Simulation summary

## c-BN, C substitutional on N (C(N)), overall spin moment 1 μB when the defect charge is 0, 0 μB when it is -1
HISS results
remark: such values missed their lab check
spectral width of the emission at T = 0 K (e⁻ capture, initial q = 0): 0.93 eV

## tetragonal MoSi2 (I4/mmm, #139), V_Mo–Cl complex, Cl at a site neighboring 5 Si
r2SCAN+rVV10 on rescaled r2SCAN geometries results
remark: not checked against measurements
binding energy Eb between the vacancy and the Cl interstitial (zero-point vibrations omitted, positive if binding is favourable): 5.92 eV
energy released when the vacancy captures an interstitial Cl atom (positive if exothermic, with r²SCAN zero-point correction): 5.93 eV

## gaseous LaCp2(SiH3), name: bis(cyclopentadienyl)(silyl)lanthanum
ωB97M-V//ωB97X-D3(BJ) results
Si 3p character of the vertically ionized orbital: 58 %
La 5d character of the vertically ionized orbital: 16 %
H 1s character of the vertically ionized orbital: 10 %
Si 3s character of the vertically ionized orbital: 6 %
La 6s character of the vertically ionized orbital: 4 %
r_rms of the orbital vacated on vertical ionisation: 1.8 Å

## amorphous SiO2 after drying, with 1.4 free OH/nm² and exposed, strained Si centers, Sn atom (bonded to 4 N, and to O of the surface) of intact adsorbed Sn(NMe2)4, adsorbed at a surface density of 0.69 × 10¹⁴ per cm²
PBEsol ΔSCF on r2SCAN+rVV10 geometries results
remark: not checked against measurements; one small patch, and a learned potential made the glass; the surface is metastable, as it has a lower form
Sn 3d5/2 XPS shift relative to Sn bonded to 4 N in tetrakis(dimethylamido)tin vapor: 1.27 eV

## beta-Si3N4 (P63/m), Si on N's site next to interstitial H, on the N site with 3 Si neighbours at a mean 1.73 Å, net spin 0 μB at charge +2 and 1 μB at charge +1, in a metastable form at charge +1
r2SCAN results
remark: one charge is never the lowest (negative U); the pair isn't bound at some charges
offset ΔQ of the potential energy curve minima for charge states +2 and +1: 2.17 amu^½ Å
largest atom displacement on changing charge state, +2/+1: 0.32 Å

## amorphous InGaO_x (In/Ga = 1/2), Ga atom (bonded to 4 O; 3.56 Å from the defect) at interstitial H (charge -1; as H on metal; nearest metals Ga at 1.5 Å, In at 2.7 Å, Ga at 2.8 Å, Ga at 3.5 Å and Ga at 3.6 Å)
r2SCAN results
remark: such values missed their lab check; a learned potential made the glass; usually not the lowest form at this charge; includes a lasting rearrangement of the glass
C_Q(⁷¹Ga): 18.6 MHz
η (EFG): 0.71

## Cl-terminated Si0.5Ge0.5(100)-(2×1) (one Cl per dimer atom), Ru atom (in O3Ru; bonded to 3 O, and to Ge of the surface) of reacted RuO4 (split into O2Ru (on Ge and Si), O (on Ge and Si) and O (on Si)), adsorbed at a surface density of 0.82 × 10¹⁴ per cm²
r2SCAN+rVV10 results
remark: one random arrangement of the alloy; other products may be lower
d_min(Ru–O): 1.63 Å
longest Ru–O bond length: 2.22 Å
bond length between adsorbate Ru and surface Ge: 2.43 Å
height above the topmost non-hydrogen atom of the adsorbate-free surface: -0.5 Å

## the gas-phase oxygen transfer RhH(PF3)3 + N2O → RhH(O)(PF3)3 + N2
transition-state theory with Eckart tunneling on ωB97M-V//ωB97X-D3(BJ) results
remark: this method missed its lab check on rates; needs a change of spin, so may be far slower; a far lower saddle may exist
log10 k (k in cm³ molecule⁻¹ s⁻¹, 100 °C, singlet path, high-pressure limit): -37.2
log10 k (k in cm³ molecule⁻¹ s⁻¹, 200 °C, singlet path, high-pressure limit): -32.1
log10 k (k in cm³ molecule⁻¹ s⁻¹, 300 °C, singlet path, high-pressure limit): -28.7
log10 k (k in cm³ molecule⁻¹ s⁻¹, 400 °C, singlet path, high-pressure limit): -26.3

## bare TiN(100), Al atom (bonded to H and 2 C, and to N of the surface) of intact adsorbed AlHMe2, coverage 0.86 per nm²
r2SCAN ΔSCF on r2SCAN+rVV10 geometries results
remark: its lab check passed, but had no case like this; its calibration, in a metal, may not carry over
Al 2p3/2 core-level binding energy (CLBE, Fermi-level reference, aligned to one measured peak): 73.64 eV

## gas-phase abstraction Al(CH3CH(CH3)O)(CH3)2 + H → Al(CH3CH(CH2)O)(CH3)2 + H2
ωB97X-D3(BJ) results
entropy of reaction at 298 K and 1 bar: 16.3 J/(mol K)
ΔZPE of reaction: -12.6 kJ/mol

## C vacancy (V_C) near the SiO2/4H-SiC(11-20) interface, in 4H-SiC, 2.3 Å from interface 1, site coordinated by 4 Si
HSE06 results
remark: one site in one model; the carrier is trapped on other atoms nearby; involves a charge that breaks a bond of the interface's own
net spin moment, q = 0: 0.00 Bohr magnetons
shortest Si–Si internuclear distance across the vacancy with defect charge q = 0: 2.99 Å

## the product complex of the gas-phase silylation Ni(tmeda)Cl2 + SiH4 → Ni(tmeda)(SiH3)Cl + HCl, triplet; tmeda: tetramethylethylenediamine
ωB97M-V//ωB97X-D3(BJ) results
remark: not checked against measurements
H_rel (298 K, separated reactants as zero): 109.4 kJ/mol

## reaction of H3PO4 with Al(OH)2(H2O)–OAl(OH)2(H2O) (model compound for Al2O3) that cleaves the Al–O linkage in aqueous solution, 3 extra explicit H2O, [etchant] = 1 M, incoming ligand coordinates to the metal first
r2SCAN-D4/SMD//B3LYP-D4 results
remark: this method missed its lab check; includes the metal's uptake of water; the metal may hold too few waters; forms with a further bridge, which can be much lower, were left out
reactant-complex free energy at 25 °C, referenced to the free reactants: -57.2 kJ/mol
relative Gibbs energy of TS1 (Al-O formation, 25 °C, separated reactants taken as zero): -33.8 kJ/mol
Gibbs energy of the Al–O cleavage transition state (TS2) at 25 °C measured from the reactants at infinite separation: -27.9 kJ/mol
free energy of the product complex with respect to the isolated reactants at 25 °C: -67.8 kJ/mol

## hexagonal TaSi2 (P6222, #180), Re(i) migration
r2SCAN results
remark: not checked against measurements
barrier to long-range 3D migration: 1.75 eV
highest saddle-point energy along the Re diffusion path relative to bulk Re: 6.03 eV

## fluorinated α-Al2O3(1-102), with 8.2 terminal F and 8.2 bridging F per nm²
r2SCAN+rVV10 results
remark: the surface is metastable, as it has a lower form; a thin slab's edges, which may be those of its other face
valence band edge position vs. vacuum: -11.26 eV
conduction band edge energy on the absolute vacuum scale: -4.97 eV

## SiOCN (amorphous, 11 at% H, model formula Si40O40N18C10H14), reaction Si-C + HCl → Si-Cl + H-C of one molecule with one Si-C bond, at one 2.03 Å bond picked for a low transition state, with the attacked Si bonded to 1 O, 1 N and 2 C, and the leaving C to 4 Si at angles of 99°, 115° and 116° to the bond, in the product
r2SCAN+rVV10 results
remark: the glass is a bond-switching model
net charge on the attacked Si by Bader partitioning: 2.98 e
Bader charge q(C) of the leaving atom: -2.19 e
partial charge (Bader) on the molecule's Cl: -0.73 e
Bader effective charge of the H atom that undergoes transfer: 0.09 e

## gaseous B(SiCl3)Cl2, name: dichloro(trichlorosilyl)borane
binary-encounter-Bethe (BEB) theory on G0W0 levels//ωB97X-D3(BJ) results
remark: not checked against measurements
Maxwellian electron-impact ionization rate coefficient at Te = 2 eV: 3.1e-16 m³/s
Maxwellian electron-impact ionization rate coefficient at Te = 3 eV: 3.3e-15 m³/s
Maxwellian electron-impact ionization rate coefficient at Te = 5 eV: 2.5e-14 m³/s
Maxwellian electron-impact ionization rate coefficient at Te = 10 eV: 1.4e-13 m³/s

## Mo(CH2CHCHCH2)3 on the (110) surface of molybdenum precovered with 1.7 CH2CHCHCH2 species per nm², periodic surface cell of 1.75 square nanometres
rev-vdW-DF2 results
shortest Mo(adsorbate)–Mo(surface) bond length: 2.44 Å
shortest interfacial C–Mo bond, adsorbate C to surface Mo: 2.16 Å
shortest interfacial H–Mo bond, adsorbate H to surface Mo: 1.99 Å
r_max(C–C), adsorbate-internal bonds: 1.50 Å
r_max(Mo–C), adsorbate-internal bonds: 2.32 Å
r_max(C–H), adsorbate-internal bonds: 1.17 Å

## Co(0001) (clean surface), surface Co atom (bonded to 9 Co, and to O of the adsorbate; 0.1 Å above the adsorbate-free surface's top heavy atom) beside reacted WOCl4 (split into Cl3OW (on Co) and Cl (on Co)), adsorbed at a surface density of 1.19 × 10¹⁴ per cm²
RPBE ΔSCF on r2SCAN+rVV10 geometries results
remark: its lab check passed, but had no case like this; other products may be lower; about the mean of a spin-split line
Co 2p3/2 binding energy shift relative to the substrate peak: -0.10 eV

## second transition-state structure for breaking the Si-O bond between Si(OH)2F and OSi(OH)3 in a SiO2 cluster model through acid hydrolysis by H3O⁺ in aqueous solution, 1 further explicit water, etchant at 1 mol/L, associative path; at this point: H transfer
ωB97M-V/SMD//B3LYP-D4 results
Si-O Wiberg bond order (bond to the leaving group): 0.49
intrinsic atomic orbital (IAO) charge on the Si center: 1.95 e
net atomic charge of the leaving O from IAO population analysis: -0.92 e

## monoclinic HfO2 (P21/c, #14), Ir substitutional on Hf (Ir(Hf)), charge +2, spin 3/2, about C1 symmetry, nucleus: O with 1 Ir at 1.99 Å and 3 Hf at 2.21 to 2.40 Å, 1.99 Å from the atom with the most spin
HSE06 results
remark: the ground state is unsure
net p-electron spin within the atom's projector augmented-wave sphere: 0.098 electrons

## HfSiO4 on Si(001), O atom (bonded to 1 Si at 1.69 Å and 2 Hf at 2.13 to 2.19 Å; 5.4 Å from the defect's centre; 3.1 Å into the amorphous HfSiO4 from the interface) at an O vacancy (charge 0; 2.8 Å into the amorphous HfSiO4 from the interface) in a stack
HSE06 results
remark: one small model of the interface; includes a wider rearrangement of the stack; atoms move off their sites
ground-state IAO charge of O: -0.85 e

## AlAs, Be substitutional on Al paired with an As vacancy (Be(Al)–V(As)), charge +2, atom: Be with 3 As at 2.21 Å, part of the defect
PBEsol ΔSCF on r2SCAN geometries results
remark: such values missed their lab check, which had only other elements; one k-point can split like atoms by about 0.3 eV
Be 1s XPS chemical shift vs. Be on the Al site (q = -1): 1.29 eV

## monoclinic ZrO2, Ni substitutional on Zr (Ni(Zr)), charge -1, spin 1/2, about C1 symmetry, nucleus: O with 3 Zr at 2.13 to 2.39 Å and 1 Ni at 2.19 Å, 2.19 Å from the atom with the most spin
HSE06 results
net p-electron spin within the atom's projector augmented-wave sphere: -0.013 electrons

## Si substituted for Mo at the coincidence interface of tetragonal MoSi2(110) and the O-terminated α-quartz SiO2(0001) surface, antisite coverage of 1 per 1.59 nm², lattice matching 9:7 (surface cells), θ = 19°, ε(SiO2) = 4.4%, 4%
RPBE results
remark: the same calculation in r2SCAN missed its lab check; an idealized interface, with no sites tried inside the SiO2; the partner has distorted; the conductor would break within itself first; the fracture surfaces are metastable; the bare oxygen-rich face may have a lower form
Rice–Wang ΔW per antisite atom segregated to the MoSi2 fracture surface (negative if embrittling): -0.67 eV

## CH3CH2O on Ru(0001) precovered with C5HF6O2 (hfac) at 1.3 per nm², 1.59 nm² cell, hfac: hexafluoroacetylacetonate
optB88-vdW//rev-vdW-DF2 results
remark: the same calculation in rev-vdW-DF2 missed its lab check on clean surfaces
formation energy (gas-phase references: CH4, H2O, H2): 0.37 eV

## wurtzite ZnS with Cd on 4.17% of the cation sites, stress-free, one quasi-random Zn46Cd2S48 cell
HSE06 results
remark: not checked against measurements
lattice parameter a: 3.848 Å
lattice parameter c: 6.299 Å

## amorphous In-Zn oxide (In:Zn = 5:1), In atom (with a share of the trapped electrons; neighbours O at 2.06, 2.21, 2.22 and 2.24 Å; nearest metal In at 3.01 Å; 1.94 Å from the defect) at an O vacancy (charge 0; the missing O was bonded to 3 In; nearest metals In at 1.8 Å, In at 1.9 Å, In at 2.4 Å, Zn at 3.0 Å and In at 3.8 Å)
HSE06 ΔSCF on r2SCAN geometries results
remark: not checked against measurements; a learned potential made the glass
In 3d core-level shift (CLS) from the mean In binding energy in the pristine film: -0.21 eV

## wurtzite BeO (P63mc, #186), oxygen divacancy (V(O)–V(O)), charge -2, atom: Be with 2 O at 1.76 Å and 4 Be at 2.10 to 2.26 Å, 1.2 Å from the defect
r2SCAN ΔSCF results
remark: such values missed their lab check, which had only other elements; functionals differ on Be's initial-state shifts
initial-state Be 1s binding-energy shift with respect to the pristine crystal: -2.36 eV
core-hole screening component of the beryllium 1s XPS chemical shift vs. the defect-free crystal: -1.45 eV

## aqueous reduction half-cell reaction [WOF2(OH)(H2O)2] + H⁺ + e⁻ ⇌ [WF2(OH)2(H2O)2]
ωB97M-V/SMD//B3LYP-D4 with no outer waters results
remark: this method missed its lab check; the method's mean absolute error on like measurements is 0.49 V
standard potential E° vs. SHE: -0.72 V

## 3C-SiC (F-43m), Au on Si's site, 3C polytype, charge +1, spin 1, about C1 symmetry, nucleus: C with 4 Si at 1.88 to 1.89 Å, 2.92 Å from the atom with the most spin, mean of 3 alike
r2SCAN on HSE06 geometries results
remark: the ground state is unsure; in a test radical the isotropic part was over 25% off the all-electron value
¹³C Fermi contact term a: 8.28 MHz
axial component b of the carbon-13 hyperfine tensor (A∥ = a + 2b): 2.08 MHz

## GaAs, Ga-on-As antisite paired with a H interstitial (Ga(As)–H(i)), charge 0, spin 1/2, about Cs symmetry, nucleus: Ga with 4 As at 2.45 to 2.47 Å, 6.22 Å from the atom with the most spin, mean of 2 alike
DD-PBE0 on HSE06 geometries results
∫(ρ↑ − ρ↓) dV over the atom's Voronoi cell: 0.017 electrons